MS1 gives Mg3WO6 (P2_1/c, No. 14) (remark: doubtful: it includes the strain energy of another functional's geometry) an energy of formation of -2.56 eV/atom. LDA predicts that the (100) ZrCuSiP surface (P4/nmm, No. 129) (thickness t = 7.1 Å) (remark: doubtful: it includes the strain energy of another functional's geometry) has a surface energy of 2.21 J/m2.